Computed values

Fe₂GeS₄ [P4̄2m] | r2SCAN | total magnetic moment per atom: 0.00 μB/atom
WSrON₂ [Amm2] | HSE06 with spin-orbit coupling | HSE06 spin splitting at the conduction band minimum: 515 meV | HSE06+SOC band gap: 1.22 eV | HSE06 spin splitting at the valence band maximum: 0.000 meV | linear spin-splitting coefficient at the valence band maximum (HSE06): 0.01 eV Å | offset of the smallest direct gap above the band gap from the HSE06 hybrid functional with spin-orbit interaction: 1.60 eV | ΔE_valley (VBM, HSE06): 0.000 meV
GaYPr₈ [P3̄m1] | r2SCAN | mass per unit volume: 6.04 g/cm^3 | D(E_F): 0.905 per eV per atom
Ti₂Tl₂O₇ [P2₁/m] | r2SCAN | total magnetic moment per atom: 0.00 μB/atom
Bi2Th2O6Se [I4/mmm] | r²SCAN with the gap of HSE06, with independent particles | k (film, λ = 248 nm): 1.64 | real part of the film's complex refractive index at 248 nm: 2.65
GaCu₂Pb₃TlSiO₈ [P1̄], temperature: 300 | Boltzmann equation in the hybrid HSE06 (remark: relaxed again to a volume 8% larger than its try's) | average κ_L at 300 K (HSE06, BTE): 0.57 W/m·K | lowest directional lattice thermal conductivity at 300 K from the Boltzmann transport equation with HSE06: 0.33 W/m·K | highest-to-lowest directional ratio of lattice thermal conductivity κ_l at 300 K obtained by solving the BTE with HSE06: 2.20 | mean phonon Γ/ω (HSE06, 300 K): 4.3 % | off-diagonal share of the phonon thermal conductivity at 300 K calculated with HSE06: 35 %
LaInSn3Se5 [R3m] | r2SCAN | ΔE_f: -0.86 eV atom⁻¹
AlTeBr [Pnnm] | HSE06 | calculated lowest direct bandgap: 3.68 eV
LaO₃ [Cmcm] | r2SCAN (remark: the magnetic order is undecided) | maximum magnetic moment on an individual atom: 0.33 μB | volume magnetization μ_0M: 0.00 T | E(lowest non-FM order) − E(FM): -1 meV per magnetic atom
FeMo₈Ta(201) [P4/m] | r2SCAN | specific surface energy: 3.17 J/m^2
Ge₂As₃P [Pmm2] | HSE06 | total magnetic moment per atom: 0.00 μB/atom
FeAl3O6 [R3] | r²SCAN+U | shear modulus μ: 139 GPa | Young modulus: 351 GPa
HgI₂ [Cmce] | HSE06+D3 | wavenumber of the most intense Raman band calculated with HSE06: 137 1/cm | absolute Raman efficiency of the dominant line above 50 cm⁻¹ at the HSE06 level: 2214.0 10⁻⁹ per cm and steradian | HSE06 differential Raman cross section per unit volume summed over all non-LO lines above 50 cm⁻¹: 2345.3 10⁻⁹ per cm and steradian | area of the most intense Raman band as a percentage of the total spectral area (HSE06): 94 % | highest zone-centre vibrational wavenumber from HSE06, excluding the LO shift: 199 1/cm; vs observed: HgI2 (red, P42/nmc): highest zone-centre phonon 144 cm⁻¹ (single crystal, B1g mode; some weaker modes not observed, Raman)
NaYSi2O [R-3m] | r2SCAN | B_0: 37 GPa
Ta₇Cu₆LuO₂₂ [C2] | r²SCAN+U | ΔE_f: -2.55 eV atom⁻¹
AuLuSi [F4̄3m], temperature: 300, bands: hse06, carriers: holes, doping: 19 | r²SCAN's bands fitted to HSE06's (with spin-orbit coupling) | E_CBM − E_VBM of the bands used (HSE06+SOC): 0.27 eV